First-principles data

crystal, symmetry, case, theory, remark, result, measured
MgAg2P2S6, "C2/c, monoclinic", -, r2SCAN+rVV10, -, formation energy -0.57 eV/atom, -
(0 0 1)-oriented Ir2Rh5Ta4Hf2Sb7 surface, "P1, triclinic", -, r2SCAN meta-GGA, may be polar, surface energy 1.70 J/m2, -
Hf3ScLiTe4Se4, "P3m1, trigonal", -, r2SCAN+rVV10, -, formation energy -1.35 eV/atom, -
Ir6Ba3RbO19, "R3, rhombohedral", -, r2SCAN meta-GGA, -, formation energy -1.43 eV/atom, -
LiY3Zn4, Im-3m, -, r2SCAN meta-GGA, -, net magnetic moment 0.00 μB/atom, -
(0001)-oriented BeCu13O surface, "P-3m1, trigonal", -, r2SCAN meta-GGA, -, surface energy 0.09 J/m2, -
Bi4AuTe3, R-3m, -, r2SCAN+D4, -, volume 32.5 Å³/atom, -
PbHg10RuSe4S8, P1, -, r2SCAN+rVV10, -, shear modulus 15 GPa; Young's modulus 39 GPa, -
(0001)-oriented InPd2Li2 surface, "R-3m, rhombohedral", -, RPBE, relaxed again to a volume 8% larger than its try's, adsorption energy of O by RPBE -0.03 eV; adsorption energy of CO by RPBE -0.97 eV; adsorption energy of O less that of CO by RPBE 0.93 eV, -
BiLiS2, "C2/c, monoclinic", -, DD-RSH-CAM with spin-orbit coupling, -, calculated excess of the least direct gap over the band gap by DD-RSH-CAM 0.15 eV, -
antifluorite Li2Te, -, Sb on the Te site, "r2SCAN+rVV10, against HSE06's band edges", -, "defect's donor level, below the conduction-band bottom 2.78 eV; defect's acceptor level, above the valence-band top 1.12 eV; defect's deepest level, from the nearer band edge 1.12 eV; peak energy of the acceptor's emission 1.63 eV; defect's classical barrier to capture 1.54 eV", -
Al2CaO4, "P2_1/m, monoclinic", -, HSE06 hybrid DFT, -, calculated least direct gap 5.33 eV; density 3.71 g/cm³, "Al2CaO4 (monoclinic, P21/c): density 2.95 g/cm³"
Ba2BiNbO6, R-3, -, HSE06 hybrid DFT, -, volume 15.6 Å³/atom, -
La2BiO2, I4/mmm, -, r2SCAN meta-GGA, -, elongation of the equilibrium shape 1.1; flatness of the equilibrium shape 1; share of the equilibrium shape on its main form of face 52 %; mean surface energy of the equilibrium shape 0.71 J/m²; formation energy of a 5 nm particle -2.790 eV per atom; sphericity of the equilibrium shape 0.91, -
Mo6HfTl8O24, "C2/m, monoclinic", -, HSE06 hybrid DFT, -, calculated band gap 4.39 eV, -
Zn4Mg5O9, "Cmc2_1, orthorhombic", -, r2SCAN meta-GGA, -, volume 11.8 Å³/atom, -